| Compound | Space group | System | measured | Method | Remark | Computed band gap [eV] |
|---|---|---|---|---|---|---|
| HfZr2TiO8 | P2 | +0.75% shear strain between [010] and [001] | - | GLLB-SC | - | 5.46 |
| shandite Ni3Pb2S2 | - | - | - | optB88-vdW | - | 0.00 |
| InSe | Pnnm, #58 | started as Pnnm | InSe (hexagonal): band gap 1.32 eV (30 K) | r²SCAN | doubtful | 0.69 |
| Sn3SiO8 | R-3, #148 | - | - | HSE06 | - | 2.96 |
| GeSi3O8 | C2/m, #12 | +1% biaxial strain in the (100) plane | - | HSE06@PBE | - | 5.71 |
| LaMn2Si2 | I4/mmm, #139 | +3% biaxial strain in the (001) plane | - | revPBE | - | 0.00 |
| Pb2HfTiO6 | P4mm | - | - | PBE+U | - | 2.53 |
| PtNi7Si8 | Cm, #8 | - | - | SCAN | - | 0.00 |
| PbGe2Te3 | Immm | - | - | r²SCANh | - | 0.91 |
| TiNbAlC | P-3m1 | -1.2% uniaxial strain along [1-100] | - | GGA-PBE | - | 0.00 |
| YAgTe2 | P-421m, #113 | - | - | PBEsol+SOC | - | 0.62 |
| In2TeSe | Cm, #8 | -1.2% biaxial strain in the (001) plane | - | revPBE+D3(BJ) | - | 0.48 |